[r²SCAN+rVV10 shifted to the HSE06 gap] C12H10N4O3 [P-1, no. 2]: refractive index at 589 nm (nearly perpendicular to the bc plane) = 1.56, refractive index at 589 nm (at 34° from b) = 2.10, refractive index at 589 nm (at 42° from c) = 2.17
[r²SCAN+rVV10 shifted to the HSE06 gap] (NH4)4P4S8·2H2O [Pbam]: refractive index at 589 nm (along a) = 2.17, refractive index at 589 nm (along b) = 2.12, refractive index at 589 nm (along c) = 2.05
[r²SCAN shifted to the HSE06 gap] Hf2ON2 [P1, no. 1]: refractive index at 589 nm (at 11° from c) = 2.56, refractive index at 589 nm (nearly perpendicular to the ac plane) = 2.56, refractive index at 589 nm (at 30° from a) = 2.59
[r²SCAN shifted to the HSE06 gap] RbCO3 [C2/c, no. 15]: refractive index at 589 nm (at 21° from a) = 1.42, refractive index at 589 nm (along b) = 1.60, refractive index at 589 nm (at 59° from c) = 1.67
[r²SCAN+rVV10 shifted to the HSE06 gap] Tl2PdCl4 [P4/mmm, no. 123]: refractive index at 589 nm (across c) = 2.12, refractive index at 589 nm (along c) = 1.96
[r²SCAN+rVV10 shifted to the HSE06 gap] RbKSiSe3 [C2/m, no. 12]: refractive index at 589 nm (along b) = 2.03, refractive index at 589 nm (at 6° from a) = 2.15, refractive index at 589 nm (nearly perpendicular to the ab plane) = 2.16
[r²SCAN+rVV10 shifted to the HSE06 gap] Na2USnTe4 [P2/m, no. 10]: refractive index at 589 nm (perpendicular to the bc plane) = 2.98, refractive index at 589 nm (along b) = 3.65, refractive index at 589 nm (along c) = 3.56
[r²SCAN shifted to the HSE06 gap] Rb2LiPbF6 [R-3m, no. 166]: refractive index at 589 nm (across c) = 1.53, refractive index at 589 nm (along c) = 1.55